DFT results

| Formula | Case | Method | Remark | Result |
|---|---|---|---|---|
| (0001) surface of β-Si3N4 covered by 6.0 NH2 and 6.0 NH per nm² | reaction N-SiH2(NEt2)* + NH2 → N-SiH(NH2)(NEt2)* + H (ligand's substitution by a radical; following N-H* + SiH2(NEt2)2 → N-SiH2(NEt2)* + HNEt2; the grafted Si is bonded to one NH of the surface), 1.50 nm² cell | rev-vdW-DF2//r2SCAN+rVV10 | not checked against measurements; an electron probably moves on adsorption; the surface has already gained unpaired spins | pre-reaction adsorption energy, negative when bound -0.62 eV |
| clean GaAs (110) facet | reaction In(CH3)3(g) → In(CH3)2* + CH3* (dissociative adsorption; In(CH3)2 goes to the As atom and CH3 to the Ga atom) at two top atoms that face each other across a trough (bare Ga and bare As), 1.35 nm² cell | RPBE//r2SCAN+rVV10 | not checked against measurements | pre-reaction adsorption energy, negative when bound 0.16 eV; energy change on going from the separated reactants to the product -0.16 eV |
| α-cristobalite SiO2(101) with 4.9 single Si-OH groups per nm² | reaction O-VO(OiPr)2* + H2O → O-VO(OH)(OiPr)* + iPrOH (co-reactant's ligand exchange; following O-H* + VO(OiPr)3 → O-VO(OiPr)2* + iPrOH; the grafted V is bonded to one O of the surface), 1.63 nm² cell | ωB97M-V//r2SCAN+rVV10 | not checked against measurements; the reference surface relaxed to a lower form | pre-reaction adsorption energy, negative when bound -0.67 eV; reaction energy from separated reactants to separated products 0.32 eV; energy change from the separated reactants to the separated products, at the energetically preferred site found 0.25 eV; reaction energy ΔE, separated reactants → adsorbed products (before desorption) -0.49 eV; ΔE_des of the gaseous product 0.82 eV |
| clean GaSb (110) facet | reaction GaCl3(g) → GaCl2* + Cl* (dissociative adsorption; GaCl2 goes to the Sb atom and Cl to the Ga atom) at two bonded surface atoms (bare Ga and bare Sb), 1.58 nm² cell | RPBE//r2SCAN+rVV10 | not checked against measurements | pre-reaction adsorption energy, negative when bound -0.94 eV; energy change on going from the separated reactants to the product -0.51 eV |
| clean (001) surface of germanium with 2×1 periodicity | reaction SiH3Cl(g) → SiH2Cl* + H* (dissociative adsorption; SiH2Cl goes to the Sn atom and H to the Ge atom) at neighbouring atoms of two dimers in one row (bare Ge and bare Sn), 2.56 nm² cell | RPBE//r2SCAN+rVV10 | not checked against measurements | pre-reaction adsorption energy, negative when bound 0.28 eV; energy change on going from the separated reactants to the product -0.25 eV |
| Si(100)-(2×1), with one H on each dimer atom | etch step (*Si)2SiI2 + HI(g) → (*Si)SiI3 + *SiH (HI breaking the Si-Si back bond; once the site has reacted with 1 HI), 1.18 nm² cell | HSE06-D3(BJ)//r2SCAN+rVV10 | not checked against measurements | initial-state adsorption energy E_ad (negative for binding) -0.29 eV; E_rxn (product minus isolated reactants) -0.57 eV |
| hydroxylated α-Al2O3(0001) with 15.3 bridging OH/nm² | reaction W(CO)6 → W(CO)5* + CO (neutral ligand's displacement), 1.37 nm² cell | ωB97M-V//r2SCAN+rVV10 | not checked against measurements | pre-reaction adsorption energy, negative when bound -0.48 eV; reaction energy from separated reactants to separated products 0.47 eV; energy change from the separated reactants to the separated products, at the energetically preferred site found 0.22 eV; reaction energy ΔE, separated reactants → adsorbed products (before desorption) 0.27 eV; ΔE_des of the gaseous product 0.20 eV |
| β-ZrF4(100) with one added ZrF4 unit | ligand transfer F* + TiCl4 → Cl* + TiFCl3, which hands Cl to the added Zr atom (originally bonded to 6 F; already with 2 Cl in place of as many F), 1.54 nm² cell | r2SCAN+rVV10 | not checked against measurements | binding energy of the reactant on the surface before reaction (negative if bound) -0.93 eV; reaction energy before product desorption, relative to the separated reactants -0.33 eV |
| Ge(111) capped by a monolayer of H, one on each topmost Ge | etch step (*Ge)3Ge(CH3) + HF(g) → (*Ge)2GeF(CH3) + *GeH (HF breaking the Ge-Ge back bond), 1.25 nm² cell | r2SCAN+rVV10 | not checked against measurements | binding energy of the reactant on the surface before reaction (negative if bound) -0.18 eV; energy change from the separated reactants to the product 0.51 eV |
| 4H-SiC(0001), with one OH on each top Si atom | reaction O-H* + InMe3 → O-InMe2* + CH4 (first ligand exchange), 0.98 nm² cell | rev-vdW-DF2//r2SCAN+rVV10 | not checked against measurements; on the hexagonally stacked one of this polytype's two terraces | reactant E_ad (negative for exothermic adsorption) -0.55 eV; reaction energy from separated reactants to separated products -1.55 eV; ΔE (separated reactants → adsorbed products, before desorption) -1.72 eV; energy required to desorb the gaseous product 0.17 eV |
| hydroxylated bixbyite In2O3(111), with 3.4 bridging OH per nm² | reaction O-SnI3* + H2O → O-SnI2(OH)* + HI (co-reactant's ligand exchange; following O-H* + SnI4 → O-SnI3* + HI; the grafted Sn is bonded to one O and one OH of the surface), 1.78 nm² cell | ωB97M-V//r2SCAN+rVV10 | not checked against measurements | pre-reaction adsorption energy, negative when bound -1.06 eV; reaction energy from separated reactants to separated products 0.78 eV; reaction energy ΔE, separated reactants → adsorbed products (before desorption) 0.30 eV; ΔE_des of the gaseous product 0.48 eV |
| clean (110) GaP | reaction NH3(g) → NH2* + H* (dissociative adsorption; NH2 goes to the Ga atom and H to the P atom) at two bonded surface atoms (bare Ga and bare P), 1.25 nm² cell | HSE06-D3(BJ)//r2SCAN+rVV10 | not checked against measurements | reactant E_ad (negative for exothermic adsorption) -1.47 eV; relative energy of the product (non-interacting reactants taken as zero) -0.51 eV |